With optB88-vdW on rev-vdW-DF2 geometries, we obtain for an ordered monolayer of the amine C10H6F17N (R-NH2 → RNH2*, R = 1H,1H,2H,2H-perfluorodecyl) on bare Ag(111) (3.47 molecules per nm², 1 per cell) (remark: this kind of calculation missed its lab check; such changes were mostly too negative; noisy by about 0.05 eV) a change in work function on coating of -1.19 eV.
With rev-vdW-DF2, we obtain for an ordered monolayer of the phosphonic acid C4H11O3P (R-PO(OH)2 → RPO3H* + H*, R = butyl, H* on a surface anion) on bare rutile TiO2(110) (2.61 molecules per nm², 1 per cell) (remark: this kind of calculation missed its lab check; sensitive to the slab's thickness; such changes were mostly too negative) a change in work function on coating (the step in the vacuum level, with no band bending) of -1.19 eV.